Calculated properties

Task: estimate the DFT (PBEsol) result for the neutral As vacancy (VAs) (next to 2 Al, 1 Ga and 1 In) in AlAs4Ga2In (space group Pm) (32-atom supercell, referenced to the pure elements).
Answer: E_form 2.75 eV

Q: What does DFT (PBEsol) give for substitutional Ag on the Mg site (AgMg) in Bi4MgRh2 (space group R-3m) (1/4 substitution)?
A: The substitution energy is 0.95 eV.

Task: estimate the r2SCAN+SOC result for B5NbZr5 (space group C2/m).
Answer: near-Fermi-level density of states (DOS, window half-width ≈ 0.4 eV) 0.469 states/eV per atom

Q: What does DFT (r2SCAN) give for the neutral vanadium vacancy (Vac_V) (site 3 of 7) in Pd3V13 (space group Amm2) (32-atom supercell)?
A: The near-Fermi-level density of states (DOS, window half-width ≈ 0.4 eV) is 1.069 states/eV per atom.

Task: estimate the DFT (r2SCAN) result for Bi2Cu2S4SeSr2Te (space group Amm2).
Answer: avg. distance from Te to its 2 NNs 2.638 angstrom

Task: estimate the PBEsol+DMFT result for the neutral Cs vacancy (VCs) in Cl6Cs2TiTl (space group R-3) (30-atom supercell).
Answer: max. long-lived d moment (PM state) 1.988 Bohr magnetons and maximum short-time (τ = 0) d-shell moment 2.207 Bohr magnetons

Task: estimate the vdW-DF-cx result for substitutional Ag on the Zn site (AgZn) (6-fold site) in Ca3PtZn8 (space group R-3m) (1/32 substitution).
Answer: near-Fermi-level density of states (DOS, window half-width ≈ 0.4 eV) 0.425 states/eV per atom

Q: What does M06-SX give for substitutional Ga on the Pb site (GaPb) in O8Pb2Ti3 (space group P-1) (1/4 substitution) (remark: doubtful)?
A: The theoretical largest spacing between adjacent energy levels near the Fermi level is 1.952 eV.